LaO glass (atomic ratio La:O = 40:60), Ba_La center, averaged over sites, EF = E_VBM, chemical potentials from bcc Ba and dhcp La
functional: r2SCAN
remark: the same calculation in HSE06 failed its lab check; a learned potential made the glass
ΔEf (charge state 0): 4.01 eV
ΔEf (charge state -1): 4.29 eV

amorphous Sn67Al33 oxide
functional: r2SCAN+rVV10
remark: a learned potential made the glass
Born effective charge averaged over Al atoms: 2.99 e
Born effective charge averaged over O atoms: -2.03 e
Born effective charge averaged over Sn atoms: 4.08 e

amorphous Sn74In19Si7 oxide
functional: r2SCAN+rVV10
remark: a learned potential made the glass
Cahill-Pohl minimum thermal conductivity at room temperature: 0.95 W m⁻¹ K⁻¹
glass-limit thermal conductivity from Cahill's formula for T ≫ ΘD: 1.1 W m⁻¹ K⁻¹
longitudinal sound velocity vl: 5.21 km s⁻¹
shear wave speed: 2.65 km s⁻¹

amorphous ZrO2, Ga on Zr's site, mean over sites
functional: HSE06
remark: this method failed its lab check; a learned potential made the glass
(0/-) defect level above the top of the valence band: 0.99 eV
(0/-) defect level below the bottom of the conduction band: 4.22 eV
(-/2-) defect level above the top of the valence band: 4.88 eV
(-/2-) defect level below the bottom of the conduction band: 0.32 eV
(2-/3-) defect level above the top of the valence band: 4.26 eV
(2-/3-) defect level below the bottom of the conduction band: 0.95 eV

Si-O-N glass (N/(N+O) = 0.56)
functional: r2SCAN+rVV10
remark: a learned potential made the glass
electronic dielectric constant εel: 3.34
static dielectric constant ε0: 7.00

amorphous Si65Ca19La16 oxynitride with 38% N
functional: r2SCAN+rVV10
remark: a learned potential made the glass
mass density (ρ): 3.521 g/cc
Young's modulus: 101.548 GPa
average cation coordination number: 4.873
average bond distance: 2.068 Å
ΔEf: -2.455 eV/atom

SiPCaOx glass (Si:P:Ca = 69:17:14)
functional: r2SCAN+rVV10
remark: a learned potential made the glass; this method failed its lab check; its conductivities tend to be low
κAF at 100 K: 0.432 W m⁻¹ K⁻¹
κAF at 150 K: 0.587 W m⁻¹ K⁻¹
κAF at 200 K: 0.693 W m⁻¹ K⁻¹
κAF at 250 K: 0.769 W m⁻¹ K⁻¹
κAF at 400 K: 0.907 W m⁻¹ K⁻¹
κAF at 500 K: 0.958 W m⁻¹ K⁻¹

Ge–Sb–Te glass (45 at.% Ge, 25 at.% Sb and 30 at.% Te)
functional: r2SCAN+rVV10
remark: a learned potential made the glass; its conductivities tend to be high
Cahill-Pohl minimum thermal conductivity at room temperature: 0.33 W m⁻¹ K⁻¹
glass-limit thermal conductivity from Cahill's formula for T ≫ ΘD: 0.34 W m⁻¹ K⁻¹
longitudinal sound velocity vl: 2.78 km s⁻¹
shear wave speed: 1.57 km s⁻¹

SiAlScOx glass (Si:Al:Sc = 41:34:25)
functional: a learned potential
mass density (ρ): 2.794 g/cc
atomic number density ρ0: 76.875 atoms/nm³
average cation coordination number: 4.551

In–As–Se glass (15 at.% In, 45 at.% As and 40 at.% Se)
functional: r2SCAN with HSE06's shift
remark: a learned potential made the glass
optical constant n at 1550 nm: 3.278

ZnGaSnInOx glass (Zn:Ga:Sn:In = 49:23:21:7)
functional: r2SCAN
remark: a learned potential made the glass
static dielectric constant ε0: 13.955

SiBC glass (atomic ratio Si:B:C = 36:58:6, mass density 2.074 g cm⁻³)
functional: r2SCAN+rVV10
remark: a learned potential made the glass
specific heat capacity in the harmonic approximation at 100 K: 0.262 J/(g K)
specific heat capacity in the harmonic approximation at 150 K: 0.473 J/(g K)
specific heat capacity in the harmonic approximation at 200 K: 0.658 J/(g K)
specific heat capacity in the harmonic approximation at 250 K: 0.810 J/(g K)
specific heat capacity in the harmonic approximation at room temperature: 0.931 J/(g K)
specific heat capacity in the harmonic approximation at 400 K: 1.10 J/(g K)

C:H glass (14 at.% H, mass density 2.292 g cm⁻³)
functional: r2SCAN+rVV10
remark: a learned potential made the glass; this method failed its lab check; its conductivities tend to be low
Allen–Feldman (AF) thermal conductivity at room temperature: 1.62 W m⁻¹ K⁻¹
thermal diffusivity a (T = 300 K): 0.888 mm²/s

LaSiO glass (atomic ratio La:Si:O = 18.2:18.2:63.6), Nb_La center, averaged over sites, EF = E_VBM, chemical potentials from bcc Nb and dhcp La
functional: r2SCAN
remark: the same calculation in HSE06 failed its lab check; a learned potential made the glass
ΔEf (charge state +2): -0.98 eV
ΔEf (charge state +1): 1.67 eV
ΔEf (charge state 0): 5.05 eV
ΔEf (charge state -1): 9.12 eV

Si0.923N0.077:H glass (22 at.% H, mass density 1.981 g cm⁻³)
functional: r2SCAN+rVV10
remark: a learned potential made the glass; this method failed its lab check; its conductivities tend to be low
Allen–Feldman (AF) thermal conductivity at room temperature: 0.527 W m⁻¹ K⁻¹
thermal diffusivity a (T = 300 K): 0.328 mm²/s

Ag–Ge–Sb–Te glass (10 at.% Ag, 23 at.% Ge, 11 at.% Sb and 56 at.% Te)
functional: r2SCAN with HSE06's shift
remark: a learned potential made the glass; this method failed a lab check: Tauc gap, between like materials
calculated Tauc band gap: 0.487 eV